Simulation summary

r2SCAN gives Zr3Pt2NiGe3 in P3m1 (-1% biaxial strain in the (11-20) plane) a cell volume per atom of 18.5 Å^3/atom.
r2SCAN gives MnPd5 in Amm2 a density of electronic states g(E) within roughly 0.2 eV on either side of the Fermi level of 0.890 states/eV per atom, a spin polarization near the Fermi level of -34.58 % and a maximum local spin moment of 4.105 Bohr magnetons.
HSE06 gives SrEu4Ag5 in P4/mmm a spin polarization near the Fermi level of 24.33 % and a maximum local spin moment of 7.152 Bohr magnetons.
HSE06 gives CsRbMgCrH6 in P3m1 (spins ferromagnetic) a magnetic moment of 0.20 μB per atom.
EAM (force field) predicts that Ti5Cu3Al2 in P3m1 has a B0 of 90 GPa.
r2SCAN gives BaYMn2O6 in P4/mmm a density of electronic states g(E) within roughly 0.2 eV on either side of the Fermi level of 0.104 states/eV per atom, a spin polarization near the Fermi level of 100 % and a maximum local spin moment of 3.298 Bohr magnetons.
EAM (force field) predicts that MgPt5Al2 in I4/mmm (remark: doubtful: it relaxed to a cell whose proportions differ from the given one's by over 8%) has a lowest zone-center optical phonon frequency (negative if imaginary) of 65.59 cm⁻¹.
MACE-MPA-0 (machine-learned potential) predicts that MnCo5Ga2 in I4/mmm has a cell volume per atom of 11.7 Å^3/atom.